Calculated properties

diffusion of the pair of substitutional Ti and a vacancy on Al sites along the Σ5 (310)[001] symmetric tilt grain boundary in CsCl-type RhAl / DFT (PBEsol) (remark: not checked against measurements) / segregation energy from the same defect in bulk RhAl (negative if bound): -0.81 eV